HSE06 predicts that a P interstitial defect in magnesium zinc selenide MgZn3Se4 [P-43m] (alloy with ordered site occupancies) has a nearest-neighbour distance d_NN of P (neighbour: Zn), charge +1 of 2.27 Å, a nearest-neighbour distance d_NN of P (neighbour: Se), charge 0 of 2.19 Å and a nearest-neighbour distance d_NN of P (neighbour: Se), charge -1 of 2.27 Å.